First-principles data

compound  symmetry  functional  remark  result
Pb3Bi2Te2Se4  R-3m, no. 166  r²SCAN+rVV10 shifted to the HSE06 gap  -  n(0) 4.27; electronic contribution to the dielectric constant 18.2; refractive index at a wavelength of 589 nm 6.23; long-wavelength Δn 0.116; birefringence (λ = 589 nm) 0.861; photon energy hν at the 1 per micron onset of direct absorption 1.28 eV
LiTlCoF6  P42nm, no. 102  r²SCAN+U shifted to the HSE06 gap  -  n(0) 1.61; electronic contribution to the dielectric constant 2.59; refractive index at a wavelength of 589 nm 1.64; long-wavelength Δn 0.051; birefringence (λ = 589 nm) 0.061; photon energy hν at the 1 per micron onset of direct absorption 3.19 eV
Y2PdPt3In2  P3m1  DFT-r2SCAN  -  palladium electric field gradient (Vzz) -5.85 ×10²¹ V/m²; asymmetry parameter of the electric field gradient at Pd 0.00; magnitude of the Pd quadrupole coupling constant 93.4 MHz; max. NQR freq. (Pd) 28.0 MHz
Ti5Ga11  P4mm, no. 99  DFT-r2SCAN  -  plasma energy ħω_p 3.41 eV; root mean square (RMS) electron velocity on the Fermi surface 4.75 ×10⁵ m/s; figure of merit ρ0λ 20.8 ×10⁻¹⁶ Ω m²; lowest plasma frequency ωp 1.80 eV; largest intraband plasma frequency 3.97 eV; ρ × λ (best axis) 15.5 ×10⁻¹⁶ Ω m²
Ba8AuIn2  C2/m, no. 12  DFT-r2SCAN  -  5p orbital population per In atom (occupied states) 3.6; occupied In 5p band centre relative to EF -0.80 eV
AgGa3Al12  P4/mmm  DFT-r2SCAN  -  mean Bader basin volume V_Bader of Ag 20.9 Å3; mean Bader basin volume V_Bader of Ga 19.2 Å3; mean Bader basin volume V_Bader of Al 15.7 Å3
Nb5W3  P4/mmm, no. 123  DFT-r2SCAN  metallic, and in good metals electrons carry most of the heat  κe (Wiedemann–Franz, 300 K) 71 W/(m·K); B/G 4.07; longitudinal speed of sound 4.86 km s⁻¹; shear wave velocity 2.09 km s⁻¹; average sound speed v_avg 2.36 km s⁻¹; ΘD 273 K; minimum lattice thermal conductivity 0.76 W/(m·K)
CaAu2Bi2  P21/m, no. 11  r²SCAN+rVV10  -  avg. Bader charge (Ca) 1.45 e; avg. Bader charge (Au) -0.76 e; avg. Bader charge (Bi) 0.04 e
Rb2Sc2PaSe6  C2/m, no. 12  r²SCAN+rVV10  -  m*_DOS (electrons) 1.8 m0; conduction-band effective DOS at 300 K 6.1e+19 cm⁻³; E(next same-spin CB) − E(lowest CB) 0.06 eV; E_CBM(opposite spin) − E_CBM 0.08 eV; m*_DOS,h 13 m0; 300 K effective density of valence-band states NV 1.2e+21 cm⁻³
ZnSc2(SeO3)4  Pc, no. 7  DFT-r2SCAN  -  mean Bader basin volume V_Bader of Zn 11.1 Å3; mean Bader basin volume V_Bader of Sc 8.5 Å3; mean Bader basin volume V_Bader of Se 16.3 Å3; mean Bader basin volume V_Bader of O 16.2 Å3
MnCu7Zn4  P-1, no. 2  DFT-r2SCAN  -  Mn 3d PDOS at EF (states/eV/Mn atom) 0.42; Cu 3d PDOS at EF (states/eV/Cu atom) 0.071; Zn 3d PDOS at EF (states/eV/Zn atom) 0.007
RbLiInF5  C2/c, no. 15  DFT-r2SCAN  -  effective electron mass at 2° to the c direction 0.61 m0; electron effective mass at 2° from the normal to the bc plane 0.72 m0; electron effective mass me* along the b direction 0.73 m0